Computed values

compound	space group	case	functional	remark	isotropic elastic dipole (positive for lattice expansion) [eV]
W	Im-3m	P on W's site	PBEsol	this method missed its lab check	-7.6